Relaxed structures from a DFT study of interstitial N in C (Fd-3m)

They can include metastable forms, forms that only their symmetry keeps from distorting, and reference structures, such as a clean host or a free molecule. Many lattices were held, and may come from another functional. Learned potentials proposed many of the starting structures, and made any amorphous part.

A supercell with the defect (96 C and 1 N atoms, net moment 1 μB), relaxed in r2SCAN:
97
Lattice="-7.1196 3.5598 3.5598 -7.1196 -5.3397 1.7799 0 1.7799 8.8994" pbc="T T T"
C -4.005 -2.227 1.343
C -2.234 -0.445 1.349
C -6.676 -4.891 2.228
C -4.875 -3.121 2.242
C -3.14 -1.337 2.246
C -1.343 0.447 2.23
C -4.901 0.481 2.199
C -7.556 -4 3.118
C -7.576 -0.431 3.107
C -4.017 -0.357 3.068
C -5.795 1.355 3.104
C -2.213 1.36 3.102
C -5.745 -2.207 3.155
C -10.235 -3.108 3.986
C -6.661 -3.12 4.024
C -8.454 -1.329 3.994
C -4.928 -1.107 3.979
C -6.722 0.495 4.001
C -3.103 0.502 3.988
C -8.471 2.236 4.015
C -4.904 2.229 3.993
C -11.12 -2.237 4.87
C -7.551 -2.218 4.888
N -4.001 -1.57 4.898
C -9.345 -0.453 4.888
C -5.838 -0.346 4.881
C -2.173 -0.348 4.904
C -7.596 1.352 4.899
C -4.003 1.364 4.89
C -5.798 3.097 4.888
C -10.232 -1.381 5.747
C -8.437 -3.109 5.776
C -6.655 -1.327 5.76
C -3.085 -1.098 5.815
C -8.47 0.438 5.792
C -4.914 0.505 5.797
C -1.298 0.495 5.787
C -6.703 2.224 5.789
C -3.107 2.227 5.785
C -5.739 -2.239 6.637
C -11.113 -0.544 6.626
C -7.539 -3.99 6.672
C -9.324 -2.242 6.664
C -7.55 -0.456 6.672
C -3.991 -0.342 6.726
C -9.384 1.302 6.71
C -5.798 1.355 6.683
C -2.208 1.357 6.685
C -7.6 3.092 6.681
C -4.871 -1.325 7.546
C -10.189 0.218 7.519
C -6.64 -3.113 7.553
C -12.032 -1.392 7.552
C -8.409 -1.382 7.562
C -6.679 0.444 7.564
C -3.114 0.497 7.603
C -8.488 2.214 7.585
C -4.904 2.223 7.579
C -6.714 3.957 7.568
C -7.526 -2.242 8.449
C -9.288 -0.542 8.445
C -5.778 -0.445 8.448
C -11.125 0.721 8.449
C -11.122 -2.249 8.459
C -12.955 -0.544 8.463
C -7.576 1.329 8.456
C -0.444 1.339 8.459
C -4.002 1.353 8.48
C -5.795 3.096 8.466
C -6.664 -1.332 9.344
C -8.469 0.44 9.328
C -6.687 2.215 9.349
C -8.438 -3.113 9.35
C -10.219 -1.388 9.361
C -12.064 0.229 9.383
C -4.896 0.444 9.351
C -3.118 2.226 9.364
C -9.329 -2.242 10.246
C -5.778 -2.219 10.242
C -7.56 -0.44 10.238
C -5.785 1.337 10.234
C -9.383 1.36 10.193
C -7.562 3.127 10.231
C -4.005 3.117 10.234
C -11.132 -0.53 10.277
C -8.45 -1.332 11.126
C -10.255 0.448 11.105
C -6.668 0.452 11.136
C -8.473 2.238 11.11
C -6.678 4.016 11.125
C -12.015 -1.369 11.151
C -12.892 -0.445 12.013
C -9.342 -0.434 11.998
C -11.121 1.341 12.005
C -9.35 3.129 12.02
C -12.011 0.45 12.9
C -10.235 2.227 12.904

A supercell with the defect (96 C and 1 N atoms, net moment 1 μB), relaxed in HSE06:
97
Lattice="-7.1196 3.5598 3.5598 -7.1196 -5.3397 1.7799 0 1.7799 8.8994" pbc="T T T"
C -4.005 -2.227 1.343
C -2.234 -0.445 1.349
C -6.676 -4.892 2.228
C -4.875 -3.121 2.242
C -3.139 -1.337 2.245
C -1.342 0.447 2.229
C -4.901 0.48 2.199
C -7.556 -4 3.118
C -7.576 -0.431 3.107
C -4.017 -0.357 3.068
C -5.796 1.354 3.105
C -2.213 1.36 3.102
C -5.745 -2.206 3.155
C -10.235 -3.108 3.986
C -6.661 -3.12 4.024
C -8.454 -1.33 3.994
C -4.928 -1.107 3.979
C -6.722 0.495 4.001
C -3.103 0.501 3.989
C -8.47 2.237 4.015
C -4.904 2.229 3.993
C -11.12 -2.237 4.87
C -7.551 -2.217 4.888
N -4.002 -1.57 4.898
C -9.345 -0.453 4.888
C -5.838 -0.346 4.882
C -2.173 -0.349 4.903
C -7.596 1.352 4.899
C -4.003 1.363 4.89
C -5.799 3.097 4.888
C -10.231 -1.381 5.747
C -8.437 -3.109 5.776
C -6.655 -1.327 5.761
C -3.085 -1.099 5.816
C -8.469 0.438 5.792
C -4.913 0.504 5.796
C -1.299 0.495 5.787
C -6.702 2.224 5.789
C -3.107 2.227 5.785
C -5.74 -2.24 6.637
C -11.114 -0.544 6.626
C -7.539 -3.99 6.672
C -9.325 -2.241 6.664
C -7.55 -0.456 6.672
C -3.992 -0.343 6.726
C -9.383 1.301 6.71
C -5.799 1.355 6.683
C -2.208 1.357 6.685
C -7.6 3.092 6.681
C -4.871 -1.325 7.546
C -10.187 0.219 7.518
C -6.64 -3.113 7.553
C -12.032 -1.391 7.553
C -8.409 -1.382 7.562
C -6.679 0.444 7.564
C -3.114 0.497 7.603
C -8.488 2.214 7.585
C -4.904 2.223 7.579
C -6.714 3.957 7.569
C -7.527 -2.242 8.45
C -9.288 -0.542 8.446
C -5.778 -0.445 8.448
C -11.125 0.721 8.449
C -11.122 -2.248 8.459
C -12.955 -0.543 8.462
C -7.576 1.329 8.455
C -0.444 1.339 8.459
C -4.003 1.353 8.48
C -5.795 3.097 8.466
C -6.664 -1.332 9.344
C -8.469 0.44 9.328
C -6.686 2.215 9.349
C -8.438 -3.113 9.35
C -10.219 -1.387 9.36
C -12.065 0.23 9.385
C -4.896 0.444 9.35
C -3.118 2.226 9.364
C -9.329 -2.242 10.246
C -5.778 -2.219 10.242
C -7.56 -0.439 10.238
C -5.785 1.337 10.235
C -9.383 1.361 10.193
C -7.562 3.127 10.231
C -4.005 3.117 10.234
C -11.131 -0.53 10.277
C -8.45 -1.332 11.125
C -10.255 0.448 11.105
C -6.668 0.452 11.136
C -8.473 2.238 11.11
C -6.678 4.016 11.125
C -12.015 -1.369 11.151
C -12.893 -0.446 12.013
C -9.342 -0.434 11.998
C -11.121 1.341 12.005
C -9.35 3.129 12.02
C -12.011 0.45 12.9
C -10.235 2.227 12.904

A supercell with the defect (96 C and 1 N atoms, net moment 1 μB), relaxed in PBEsol:
97
Lattice="-7.1196 3.5598 3.5598 -7.1196 -5.3397 1.7799 0 1.7799 8.8994" pbc="T T T"
C -4.005 -2.227 1.343
C -2.234 -0.446 1.349
C -6.676 -4.892 2.228
C -4.875 -3.121 2.243
C -3.14 -1.337 2.246
C -1.342 0.447 2.229
C -4.902 0.481 2.199
C -7.556 -4 3.118
C -7.576 -0.43 3.106
C -4.016 -0.358 3.067
C -5.796 1.354 3.104
C -2.213 1.361 3.102
C -5.744 -2.207 3.156
C -10.235 -3.108 3.985
C -6.661 -3.12 4.023
C -8.454 -1.329 3.994
C -4.931 -1.108 3.978
C -6.723 0.495 4
C -3.103 0.501 3.988
C -8.471 2.237 4.015
C -4.904 2.229 3.992
C -11.12 -2.238 4.869
C -7.551 -2.217 4.887
N -4.001 -1.568 4.899
C -9.345 -0.453 4.888
C -5.84 -0.345 4.883
C -2.171 -0.348 4.902
C -7.597 1.352 4.899
C -4.003 1.363 4.89
C -5.799 3.096 4.888
C -10.231 -1.382 5.747
C -8.437 -3.109 5.776
C -6.655 -1.327 5.761
C -3.082 -1.099 5.818
C -8.47 0.438 5.793
C -4.913 0.504 5.797
C -1.297 0.497 5.787
C -6.703 2.224 5.789
C -3.107 2.227 5.785
C -5.739 -2.238 6.636
C -11.115 -0.544 6.625
C -7.538 -3.989 6.671
C -9.324 -2.241 6.664
C -7.55 -0.456 6.672
C -3.993 -0.342 6.727
C -9.384 1.301 6.71
C -5.799 1.355 6.684
C -2.208 1.357 6.685
C -7.601 3.091 6.681
C -4.871 -1.324 7.545
C -10.185 0.219 7.517
C -6.639 -3.112 7.553
C -12.032 -1.391 7.553
C -8.409 -1.383 7.561
C -6.679 0.444 7.564
C -3.113 0.498 7.603
C -8.489 2.213 7.585
C -4.904 2.224 7.579
C -6.715 3.956 7.569
C -7.525 -2.243 8.45
C -9.286 -0.543 8.448
C -5.778 -0.445 8.447
C -11.126 0.717 8.449
C -11.122 -2.248 8.459
C -12.957 -0.544 8.461
C -7.576 1.329 8.456
C -0.444 1.339 8.459
C -4.003 1.354 8.48
C -5.796 3.097 8.466
C -6.664 -1.332 9.344
C -8.469 0.439 9.329
C -6.687 2.215 9.349
C -8.438 -3.112 9.35
C -10.219 -1.387 9.361
C -12.069 0.231 9.385
C -4.896 0.444 9.35
C -3.118 2.226 9.364
C -9.328 -2.242 10.247
C -5.778 -2.219 10.242
C -7.56 -0.439 10.238
C -5.785 1.337 10.234
C -9.384 1.36 10.192
C -7.562 3.127 10.231
C -4.004 3.117 10.234
C -11.13 -0.53 10.277
C -8.45 -1.332 11.126
C -10.255 0.448 11.104
C -6.668 0.452 11.137
C -8.474 2.238 11.109
C -6.679 4.017 11.125
C -12.016 -1.369 11.151
C -12.892 -0.445 12.013
C -9.342 -0.433 11.998
C -11.121 1.341 12.005
C -9.35 3.129 12.02
C -12.011 0.451 12.9
C -10.236 2.227 12.904

A supercell with the defect (96 C and 1 N atoms, net moment 1 μB), relaxed in RPBE:
97
Lattice="-7.1196 3.5598 3.5598 -7.1196 -5.3397 1.7799 0 1.7799 8.8994" pbc="T T T"
C -4.005 -2.227 1.343
C -2.234 -0.445 1.349
C -6.676 -4.892 2.228
C -4.875 -3.12 2.242
C -3.139 -1.337 2.246
C -1.342 0.447 2.229
C -4.902 0.481 2.199
C -7.556 -4 3.118
C -7.576 -0.431 3.106
C -4.016 -0.358 3.067
C -5.796 1.354 3.104
C -2.213 1.36 3.102
C -5.745 -2.207 3.155
C -10.235 -3.108 3.986
C -6.661 -3.12 4.023
C -8.454 -1.329 3.994
C -4.932 -1.108 3.976
C -6.723 0.495 4
C -3.103 0.501 3.988
C -8.471 2.237 4.015
C -4.904 2.229 3.993
C -11.12 -2.238 4.869
C -7.551 -2.217 4.887
N -4.001 -1.569 4.898
C -9.345 -0.452 4.888
C -5.84 -0.346 4.882
C -2.171 -0.348 4.903
C -7.597 1.352 4.899
C -4.003 1.363 4.89
C -5.799 3.096 4.888
C -10.231 -1.382 5.747
C -8.437 -3.109 5.776
C -6.655 -1.327 5.761
C -3.081 -1.099 5.819
C -8.47 0.438 5.792
C -4.913 0.504 5.797
C -1.297 0.496 5.787
C -6.703 2.224 5.789
C -3.107 2.227 5.785
C -5.739 -2.238 6.636
C -11.115 -0.544 6.624
C -7.538 -3.989 6.671
C -9.324 -2.241 6.664
C -7.55 -0.456 6.672
C -3.993 -0.342 6.727
C -9.384 1.302 6.71
C -5.799 1.355 6.684
C -2.208 1.357 6.685
C -7.601 3.091 6.681
C -4.872 -1.324 7.546
C -10.185 0.219 7.516
C -6.64 -3.112 7.553
C -12.032 -1.391 7.553
C -8.408 -1.382 7.561
C -6.679 0.444 7.564
C -3.113 0.498 7.604
C -8.489 2.214 7.585
C -4.904 2.223 7.579
C -6.715 3.956 7.569
C -9.286 -0.542 8.447
C -5.778 -0.445 8.448
C -11.125 0.717 8.449
C -11.122 -2.248 8.459
C -7.525 -2.243 8.45
C -12.957 -0.544 8.461
C -7.576 1.329 8.456
C -0.444 1.339 8.459
C -4.003 1.354 8.48
C -5.796 3.097 8.466
C -6.664 -1.332 9.344
C -8.469 0.44 9.329
C -6.687 2.215 9.349
C -8.438 -3.112 9.35
C -10.219 -1.387 9.361
C -12.068 0.23 9.386
C -4.896 0.444 9.351
C -3.118 2.226 9.364
C -9.328 -2.242 10.247
C -5.778 -2.218 10.242
C -7.56 -0.439 10.238
C -5.786 1.337 10.234
C -9.383 1.359 10.193
C -7.562 3.127 10.232
C -4.004 3.117 10.234
C -11.13 -0.53 10.277
C -8.45 -1.332 11.126
C -10.255 0.448 11.104
C -6.668 0.452 11.136
C -8.473 2.238 11.11
C -6.679 4.017 11.125
C -12.016 -1.369 11.151
C -12.893 -0.445 12.013
C -9.341 -0.433 11.998
C -11.121 1.341 12.005
C -9.35 3.129 12.02
C -12.011 0.451 12.9
C -10.236 2.227 12.904
